NiRbF4 (space group P4/mmm) by r2SCAN linear response, mean field -> mean-field T_N from linear-response exchange constants 117 K
cubic perovskite CoRbF3 by r2SCAN linear response, mean field -> mean-field T_N from linear-response exchange constants 259 K
FeRbO2 (space group I-42d) by r2SCAN linear response, mean field -> mean-field T_N from linear-response exchange constants 1571 K
Cs2CoVCl6 (space group P-3m1), transition: Néel by PBE+U linear response, mean field -> mean-field T_N from linear-response exchange constants 317 K
BaFe2Se4 (space group I4/m) by r2SCAN linear response, mean field -> mean-field T_N from linear-response exchange constants 1867 K
NaOsO3 (space group Pm-3m) by r2SCAN linear response, mean field -> mean-field T_N from linear-response exchange constants 975 K
FeCsO2 (space group I-42d) by r2SCAN linear response, mean field -> mean-field T_N from linear-response exchange constants 1650 K
CuFeO5P (space group C2/c), transition: Néel by r2SCAN linear response -> mean-field T_N from linear-response exchange constants 403 K, Weiss constant θ from linear-response Jij -312 K, spin-wave bandwidth (linear response) 154 meV, magnon velocity from linear response 26.6 km s⁻¹